Compound  System  Method  Remark  Result
N on O's site in amorphous InGaZnO4 of low density (5.24 g/cm³)  charge -1, as a nitride ion, with N bonded to Ga at 1.83 Å, Ga at 1.88 Å, Zn at 1.93 Å, Zn at 2.03 Å  r2SCAN  a learned potential made the glass  wavenumber of the highest harmonic normal mode of the defect in a frozen host 784 cm-1; Bader charge on that N atom -1.61 e
Cl on O's site in amorphous In-Ga-Zn oxide (In:Ga:Zn = 3:1:1)  charge +1, as a chloride ion, with Cl bonded to Ga at 2.30 Å, In at 2.57 Å, In at 2.63 Å, In at 2.81 Å  r2SCAN  a learned potential made the glass  wavenumber of the highest harmonic normal mode of the defect in a frozen host 301 cm-1; Bader charge on that Cl atom -0.65 e
substitutional F at the O site in a-InGaZnO with In:Ga:Zn = 4:2:3  charge +1, as a fluoride ion, with F bonded to Ga at 1.85 Å, Zn at 2.12 Å, In at 2.46 Å  r2SCAN  a learned potential made the glass  wavenumber of the highest harmonic normal mode of the defect in a frozen host 490 cm-1; Bader charge on that F atom -0.79 e
amorphous gallium zinc oxide (1:5 Ga:Zn) with one O replaced by N  defect charge -1, nitride anion with one Ga–N bond of 1.83 Å and three Zn–N bonds of 1.88, 1.96 and 1.99 Å  r2SCAN  a learned potential made the glass  wavenumber of the highest harmonic normal mode of the defect in a frozen host 712 cm-1; Bader charge on that N atom -1.55 e
Cl on O's site in amorphous In-Ga-Zn oxide (In:Ga:Zn = 1:4:1)  charge +1, as a chloride ion, with Cl bonded to Ga at 2.34 Å, Ga at 2.49 Å, In at 2.73 Å  r2SCAN  a learned potential made the glass  wavenumber of the highest harmonic normal mode of the defect in a frozen host 290 cm-1; Bader charge on that Cl atom -0.67 e
F_i defect in amorphous Ga-Zn oxide, cation ratio Ga:Zn = 1:2  -1 charge state, F as fluoride coordinated to three Zn atoms at 2.03, 2.04 and 2.20 Å  r2SCAN  a learned potential made the glass  wavenumber of the highest harmonic normal mode of the defect in a frozen host 310 cm-1; Bader charge on that F atom -0.79 e
F on O's site in amorphous In-Ga-Zn oxide (In:Ga:Zn = 2:2:1)  charge -1, as a fluoride ion, with two electrons trapped near it, with F bonded to In at 2.21 Å, In at 2.24 Å  r2SCAN  a learned potential made the glass  wavenumber of the highest harmonic normal mode of the defect in a frozen host 326 cm-1; Bader charge on that F atom -0.81 e
one added water molecule (whole or as two hydroxyls) in amorphous Ga-Zn oxide (Ga:Zn = 2:1)  charge 0, as two hydroxyls, with O bonded to Ga at 1.87 Å, Zn at 2.12 Å, and O bonded to Ga at 1.92 Å, Zn at 2.05 Å, Zn at 2.16 Å  r2SCAN  a learned potential made the glass  wavenumber of the highest harmonic normal mode of the defect in a frozen host 3503 cm-1; average Bader charge of those O atoms -1.29 e
interstitial F in amorphous In-Ga oxide (In:Ga = 1:2)  charge -1, as a fluoride ion, with F bonded to In at 2.11 Å, Ga at 2.12 Å, In at 2.46 Å  r2SCAN  a learned potential made the glass  wavenumber of the highest harmonic normal mode of the defect in a frozen host 423 cm-1; Bader charge on that F atom -0.81 e
O_i defect in amorphous In-Zn oxide, cation ratio In:Zn = 5:1  charge -2, as an oxide ion, with O bonded to In at 2.13 Å, In at 2.14 Å, In at 2.16 Å, In at 2.19 Å  r2SCAN  a learned potential made the glass  wavenumber of the highest harmonic normal mode of the defect in a frozen host 562 cm-1; Bader charge on that O atom -1.32 e
substitutional F at the O site in a-InGaZnO with In:Ga:Zn = 1:3:6  charge state +1, fluoride ion, bond lengths F–Ga 1.91 Å, F–Zn 2.14 and 2.39 Å  r2SCAN  a learned potential made the glass  wavenumber of the highest harmonic normal mode of the defect in a frozen host 395 cm-1; Bader charge on that F atom -0.80 e
F interstitial in amorphous In-Ga-Zn-O (In:Ga:Zn = 3:1:2)  charge state -1, fluoride ion, bond lengths F–Zn 1.94 Å and F–In 2.18 Å  r2SCAN  a learned potential made the glass  wavenumber of the highest harmonic normal mode of the defect in a frozen host 400 cm-1; Bader charge on that F atom -0.79 e
H2O/2OH defect from one additional water molecule in amorphous In-Ga-Zn-O (cation composition 3:2:1)  charge 0, as two hydroxyls, with O bonded to Ga at 1.85 Å, In at 2.07 Å, and O bonded to Ga at 1.98 Å, In at 2.22 Å, In at 2.53 Å  r2SCAN  a learned potential made the glass  wavenumber of the highest harmonic normal mode of the defect in a frozen host 3740 cm-1; average Bader charge of those O atoms -1.29 e
O_i defect in amorphous In-Ga oxide, cation ratio In:Ga = 1:1  charge -2, as an oxide ion, with O bonded to Ga at 1.99 Å, Ga at 2.02 Å, Ga at 2.09 Å, In at 2.22 Å  r2SCAN  a learned potential made the glass  wavenumber of the highest harmonic normal mode of the defect in a frozen host 525 cm-1; Bader charge on that O atom -1.32 e
amorphous indium gallium oxide (2:1 In:Ga) with one O replaced by Cl  charge -1, as a chloride ion, with two electrons trapped near it, with Cl bonded to Ga at 2.52 Å, In at 2.75 Å, In at 2.77 Å  r2SCAN  a learned potential made the glass  wavenumber of the highest harmonic normal mode of the defect in a frozen host 224 cm-1; Bader charge on that Cl atom -0.68 e